Formula & Space group & System & Theory & Remark & Result \\
\hline
zinc-blende Ge₀.₅Si₀.₅ & - & Mg-on-Si substitution (Mg_{Si}), ordered configuration, charge state 0, spin S = 2/2 & PBEsol (partly with r2SCAN force constants) + T-matrix and Boltzmann transport & the same calculation in r2SCAN missed its lab check; leaves out scattering by the defect's spin or reorientation; the change in the bonds probably reaches beyond the atoms calculated; rough, as its electronic state depends on the k-points; the real, disordered material conducts heat much less well & lattice thermal conductivity (LTC) with 1 × 10^17 defects/cm^3 at T = 300 K 108 W/m·K; κ_lat(300 K) at a defect concentration of 1×10¹⁸ cm⁻³ 101 W/m·K; k_L (300 K, defect conc. 1e19 cm⁻³) 76.0 W/m·K; κ_L at 300 K with 1 × 10²⁰ defects/cm³ 36.9 W/m·K; k_L (300 K, defect conc. 1e21 cm⁻³) 13.0 W/m·K \\
aqueous cleavage of the Si-H bond of Si(OH)-H on an edge of a ten-atom cage cut from silicon and capped with H, as on a (100) face (a cluster model of silicon) by water (helped by NH3) & - & associative attack at 1 molar etchant, with 3 more water molecules included explicitly & PBE0-D3(BJ)/SMD//B3LYP-D4 & this method missed its lab check; no saddle was found, so a constrained structure stands in for it & free energy of the second transition state (Si–H bond breaking) relative to the isolated reactants at 25 °C 71.3 kJ mol⁻¹ \\
cubic C (carbon) & Fd-3m & vacancy–Ge complex (V_{C}–Ge_{C}), charge +1, spin 1/2, about C2h symmetry, nucleus: C with 4 C at 1.53 to 1.55 Å, 2.44 Å from the atom with the most spin, mean of 4 alike & DD-PBE0 on HSE06 geometries & - & isotropic ¹³C hyperfine coupling constant 8.23 MHz; dipolar part of the ¹³C hyperfine interaction, (A∥ − A_iso)/2 2.62 MHz; ∫(ρ↑ − ρ↓) dV over the atom's Voronoi cell 0.017 electrons \\
α-cristobalite SiO₂(101) with a surface fluorine density of 4.9 nm⁻² & - & etch step (*O)3SiF + HF(g) + NH3(g) → (*O)2SiF2 + *OH + NH3(g) (HF breaking the Si-O back bond, with NH3 as the proton's relay), supercell cross-section 1.63 nm² & HSE06-D3(BJ)//r2SCAN+rVV10 with a ωB97M-V cluster correction & r2SCAN+rVV10 missed its lab check on barriers; a higher saddle may lie on the way; the saddle covers only a later part of the step & activation energy E_a with respect to the adsorbed reactant state 0.76 eV; transition-state energy minus the sum of the isolated reactant energies -0.20 eV; overall barrier height (greatest energy of any state above any preceding one, desorption steps included) 0.76 eV \\
reaction H2* + Cl* → HCl* + H* on Al-terminated D023-ZrAl3(110) & - & - & harmonic transition-state theory on optB88-vdW//rev-vdW-DF2 & the same calculation in rev-vdW-DF2 missed its lab check on barriers; DFT didn't follow the whole path & log10 k_fwd (s⁻¹ per site, unit coverages) at 200 °C -6.0; log10 k_fwd (s⁻¹ per site, unit coverages) at 300 °C -3.3; log10 k_fwd (s⁻¹ per site, unit coverages) at 400 °C -1.4; log10 of the site-normalized backward rate constant in s⁻¹ at unit coverages, 300 °C 10.5 \\
silicon-I & - & S–Pt complex (S_{Si}–Pt_{Si}), charge -1, spin 1/2, about Cs symmetry, nucleus: Pt with 4 Si at 2.35 to 2.79 Å and 1 S at 2.40 Å, part of the defect and with the most spin & HSE06 & this charge is never the stable one & ∫(ρ↑ − ρ↓) dV over the atom's Voronoi cell 0.242 electrons; N_s↑ − N_s↓ in the atom's PAW sphere -0.001 electrons; integrated p spin density inside the atomic PAW sphere 0.026 electrons; atomic d spin population ρ_d (PAW sphere) 0.074 electrons \\
pristine InP (110) facet & - & N atom (in N2, which has no bond to the surface; bonded to N; one of 2 alike) of reacted N2O (split into N2 (with no bond to the surface) and O (on P)), adsorbed at an areal density of 0.68/nm² & PBEsol ΔSCF on r2SCAN+rVV10 geometries & its lab check passed, but had no case like this; other products may be lower; less sure, as electrons probably drifted into a level that the hole pulls down; a charge-transfer final state, so the main line may lie higher & N 1s core-level binding energy (CLBE, from the surface's pre-adsorption vacuum level, aligned to one measured peak) 405.88 eV \\
bare Ru(0001) surface & - & C atom (bonded to 3 H and Zn; one of 2 alike) of intact adsorbed ZnMe2, adsorbed at an areal density of 0.99/nm² & RPBE ΔSCF on r2SCAN+rVV10 geometries & not checked against measurements; at best metastable, as a reacted form is lower & ΔBE(C 1s) + Φ(adsorbate-free surface), relative to C coordinated to 3 H and one Zn in gaseous ZnMe2 -1.40 eV \\
GaN(0001) with F at three quarters of a monolayer relative to the top Ga layer & - & ligand transfer F* + AlCl(CH3)2 → CH3* + AlFCl(CH3), which hands CH3 to a top Ga atom (originally bonded to 3 N and 3 F), 1.40 nm^2 surface supercell & r2SCAN+rVV10 & the polar slab has an unscreened field & zero-point vibrational energy correction to the TS energy, with separated reactants as the zero of energy 0.09 eV \\
HfO₂ + 6.25 at.% Si + 6.25 at.% Ti (cation basis), orthorhombic Pbca, antipolar & - & fully relaxed, single Hf₂₈Si₂Ti₂O₆₄ SQS & r2SCAN+rVV10 & not checked against measurements; the polar phase is strongly distorted & energy relative to the polar orthorhombic Pca2_1 phase 22.8 meV per formula unit \\
HCOOH* → HCO* + OH* on the Mo(321) surface with 2.4 (Cp) nm⁻² preadsorbed & - & cell cross-section 1.67 nm^2 & RPBE//rev-vdW-DF2 & not checked against measurements; the layer rearranges into a lower form than its reference; the layer has a lower arrangement that the search missed & surface reaction energy ΔE, each adsorbate in its own cell -1.77 eV \\
HfS₂ (P-3m1) with 2.08% Cl substitution for S (6.2×10²⁰ cm⁻³) & - & bulk layered host at its undoped r2SCAN+rVV10 lattice constants, regularly spaced neutral dopants, without spin-orbit effects & LAK on r2SCAN+rVV10 geometries & the same calculation in HSE06 missed its lab check & computed bandgap shift upon doping, measured between the host-like band edges 0.035 eV \\
a-SnO₂:H_i & - & mean over samples, Fermi level at the conduction band minimum, against ½H₂ & HISS & a learned potential made the glass; the activation energy is too high, to judge by measurements on In-Ga-Zn oxides & formation energy of the most stable site plus percolation barrier for migration, charge +1 -0.20 eV \\
amorphous Sc2O3 & - & one Ar atom, at one cell's lowest site, centred 2.34 Å from the nearest atom of the undisturbed glass, closest contact Ar to Sc 2.56 Å & r2SCAN+rVV10 & not checked against measurements; a learned potential made the glass & E_sol (vs. free gas, < 0 if bound) 1.51 eV; solution-energy zero-point correction ΔE_ZPE 0.04 eV \\
pristine Ir(111) & - & band of the Al-Cl stretch of Cl bonded to Al and Ir (one mode per cell) at the reacting site after the step AlCl3 → AlCl2* + Cl*, supercell cross-section 1.0 nm² & r2SCAN+rVV10 & not checked against measurements; the product may have lower forms & per-cell infrared absorption intensity for light polarized normal to the surface 6.9 km/mol \\
(001)-oriented monoclinic HfO₂ after surface hydroxylation (7.6 × 10¹⁴ OH/cm² in bridging sites) & - & C atom (in C12H29N3Ta; bonded to 2 H, N and C; one of 4 alike) of the adsorbed product of the step O-H* + Ta(NtBu)(NEt2)3 → O-Ta(NtBu)(NEt2)2* + HNEt2, adsorbed at an areal density of 0.95/nm² & r2SCAN ΔSCF on r2SCAN+rVV10 geometries & its lab check passed, but had no case like this; the product may have lower forms & C 1s core-level binding energy (CLBE, from the surface's pre-adsorption vacuum level, aligned to one measured peak) 290.33 eV \\
gas-phase dissociation SiCpMe3 → SiCpMe2 + CH3 & - & - & CCSD(T)//ωB97X-D3(BJ) & not checked against measurements & D_0 3.92 eV \\
antiparallel-stacked CaI₂ bilayer (interlayer sliding, AbC AcB → AbC BaC) & - & stacking notation starts at the bottom, capitals mark anions & rev-vdW-DF2 & not checked against measurements & a (fixed at the monolayer value) 4.460 Å; change in the electrostatic potential step (top vacuum minus bottom vacuum) 11.2 mV; switchable P_2D (half the absolute change in vertical dipole per area) 0.050 pC/m; second-order 2D elastic constant C11 of a single sheet 19.8 N/m; second-order 2D elastic constant C12 of a single sheet 4.0 N/m \\
wurtzite ZnO with Ce on 2.08% of the cation sites and compensating vacancies on 2.08% of the cation sites & - & stress-free, one quasi-random Zn46CeO48 cell & HSE06 & the same calculation in r2SCAN+rVV10 missed its lab check & in-plane optical dielectric constant (perpendicular to c) 3.75; high-frequency relative permittivity ε_∞ along c 3.83 \\
a single Mo adatom on Pt(111) under 3% of biaxial compression & - & - & r2SCAN+rVV10 & this method missed its lab check on metal adatoms; the program warned about an electronic state; functionals disagree on its spin & adatom adsorption energy E_ads (gas-phase atom as zero, negative if bound) -4.118 eV \\
ZnF₂ surface with (110) orientation & - & ligand transfer F* + HCOOH → HCOO* + HF, which hands HCOO to a top Zn atom (originally bonded to 5 F), 1.65 nm^2 surface supercell & ωB97M-V//r2SCAN+rVV10 & not checked against measurements & initial-state adsorption energy E_ads (negative values indicate binding) -1.34 eV; ΔE from separated reactants to adsorbed products, prior to desorption -0.81 eV; overall reaction energy for the lowest-energy surface structure found, separated reactants to separated products -0.62 eV \\
hexagonal germanium dioxide & - & vacancy–Hf complex (V_{Ge}–Hf_{Ge}), charge -1, spin 1/2, about C1 symmetry, nucleus: Ge with 4 O at 1.73 to 1.85 Å, 2.73 Å from the atom with the most spin & PBEsol on HSE06 geometries & the isotropic part lacks core polarization & isotropic ⁷³Ge hyperfine constant 12.2 MHz; ⁷³Ge axial hyperfine parameter b (defined by A∥ = a + 2b) 0.24 MHz \\
amorphous In-Zn mixed oxide with a molar In-to-Zn ratio of 1:2 & - & Zn atom (bonded to 3 O; to 4 O without the defect; 2.43 Å from the defect) at an O vacancy holding one H (charge +1; as H on metal; the missing O was bonded to 5 Zn; nearest metals Zn at 1.9 Å, Zn at 2.0 Å, Zn at 2.1 Å, Zn at 2.4 Å and Zn at 2.5 Å) & r²SCAN & such values missed their lab check; a learned potential made the glass & QCC C_Q for Zn-67 51.5 MHz; EFG tensor asymmetry 0.33 \\
cleavage of the Al–N bond by aqueous HF₂⁻ in the Al(OH)F(H₂O)-NHAl(OH)₂(H₂O) cluster model of AlN & - & pathway with the entering group first bound to the metal, at 1 M etchant with 3 more explicit waters & ωB97M-V/SMD//B3LYP-D4 & this method missed its lab check; rough, as its top isn't a saddle; the metal has fewer neighbors than in many solids, so may react far more easily than its film; the metal may hold too few waters; ωB97M-V's barriers on metals are below measured ones; forms with a further bridge, which can be much lower, were left out & overall free-energy barrier ΔG‡ (25 °C, largest climb from the reactants or any earlier minimum) 44.5 kJ mol⁻¹; log10 of the per-bond transition state theory rate in s⁻¹ at 25 °C in 1 M etchant 5.0 \\